Calculated properties

- Mg3Ag7Ga2 [I4/mmm, No. 139]: r2SCAN ρλ figure of merit along the worst transport axis 12.1 ×10⁻¹⁶ Ω m²
- Ni3OF5 [Pmn21, No. 31]: r2SCAN+U first-neighbor distance r(Ni–O) 1.92 Å, first-neighbor distance r(Ni–F) 2.00 Å
- Rh2Ga [Pnma, No. 62]: r2SCAN absorption cross section per unit volume of a small sphere in water from 400 to 700 nm 14 μm²/μm³, absorption cross section per unit volume of a small sphere in water from 700 to 1350 nm 3.2 μm²/μm³
- La5Ni2Ge5 [C2/m, No. 12]: r2SCAN absorption cross section per unit volume of a small sphere in water from 400 to 700 nm 16 μm²/μm³, absorption cross section per unit volume of a small sphere in water from 700 to 1350 nm 6.5 μm²/μm³
- chromium(III) tantalate [Pbcn, No. 60]: r2SCAN+U net spin moment 0.00 μB per atom
- EuRuCdH6 [F-43m]: r2SCAN saturation magnetization 0.90 T
- NH4HPO3F [P-1, No. 2]: r2SCAN+rVV10 average Bader charge of N -1.19 e, average Bader charge of H 0.54 e, average Bader charge of P 3.88 e, average Bader charge of O -1.52 e, average Bader charge of F -0.85 e
- CaCuSiO4·H2O [P21/c]: r2SCAN dE_g/dP 12.4 meV/GPa, calculated dE_g/d ln V -1.17 eV, calculated dE_g^dir/d ln V -1.22 eV, normalized volume derivative of the magnetic moment, (V/M)(dM/dV) -0.05, bulk modulus 94.2 GPa
- Sc2NiP2 [P63/mmc, No. 194]: r2SCAN wavelength of the reflectance dip 430 nm, reflectance at the local minimum of the reflection spectrum 37 %
- ScZn2In [Cmcm, No. 63]: r2SCAN D(E_F) 0.44 per eV per atom
- LaYRu2Sn2 [Cm]: r2SCAN D(E_F) 0.33 per eV per atom
- CrPd9Te2 [P4/mmm]: r2SCAN magnitude of m_s(Cr) with SOC 3.53 μB
- α-calcium silicon nitride: r2SCAN ratio of bulk to shear moduli (K/G) 1.61, longitudinal wave speed c_L 8.99 km s⁻¹, shear wave velocity 5.24 km s⁻¹, average sound velocity 5.81 km s⁻¹, Debye temperature θ_D 755 K, theoretical minimum κ_L 2.1 W/(m K)
- ordered Ba0.5Sr0.5AgBi [P-3m1, No. 164]: r2SCAN+rVV10 Sr quadrupolar coupling magnitude 3.18 MHz, frequency of the uppermost Sr NQR line 0.530 MHz, V_zz(Ag) 14.1 ×10²¹ V/m², EFG asymmetry (Ag) 0.00, V_zz(Bi) -32.6 ×10²¹ V/m², EFG asymmetry (Bi) 0.00
- PdAg2Au [P4/mmm, No. 123]: r2SCAN unscreened Drude ħω_p 6.98 eV, minimum unscreened plasma energy over polarizations 6.85 eV, −ε_1/ε_2 at 633 nm 0.75, solar-weighted absorptance of an optically thick sample 33 %, daylight transmittance of a 10 nm film 37 %, width of the hyperbolic frequency range 0.00 eV
- CaPtGaAl2 [I4mm, No. 107]: r2SCAN (remark: metallic, and in good metals electrons carry most of the heat) electronic contribution to the thermal conductivity at room temperature (Wiedemann–Franz law) 60 W/(m K), ratio of bulk to shear moduli (K/G) 2.18, longitudinal wave speed c_L 4.77 km s⁻¹, shear wave velocity 2.54 km s⁻¹, average sound velocity 2.84 km s⁻¹, Debye temperature θ_D 316 K, theoretical minimum κ_L 0.76 W/(m K)